compound; case; functional; result
gaseous Sc(iBu)Cl2; -; PBE0-D3(BJ); "Sc-C distance (centre to ligand) 2.124 Å; Sc-Cl distance (centre to ligand) 2.307 Å; intrinsic atomic orbital charge on the central Sc 1.27 e; Bader charge on the central Sc 1.93 e"
gaseous ScMe2⁺; singlet, cation of: dimethylscandium; ωB97X-D3(BJ); "Sc-C distance (center to ligand) 2.083 Å; C-Sc-C angle 107 degrees"
product complex of the gas-phase ligand exchange Sc(MeCp)3 + AlH3 → ScH(MeCp)2 + AlH2(MeCp); singlet state; ωB97X-D3(BJ); "Sc-C distance (bond that the reaction breaks) 4.20 Å; Sc-C Mayer bond order (bond that the reaction breaks) 0.00; Al-H distance (bond that the reaction breaks) 1.70 Å; Al-H Mayer bond order (bond that the reaction breaks) 0.55; Sc-H distance (bond that the reaction forms) 1.97 Å; Sc-H Mayer bond order (bond that the reaction forms) 0.40"
gas-phase protolysis ScCp3 + HI → ScCp2I + CpH; -; ωB97X-D3(BJ); "Sc-C distance (reacting bond in the first reactant) 2.51 Å; Sc-C Mayer bond order (reacting bond in the first reactant) 1.66; Hirshfeld charge on the Sc in the first reactant 0.43 e; H-I distance (reacting bond in the second reactant) 1.61 Å; H-I Mayer bond order (reacting bond in the second reactant) 0.99"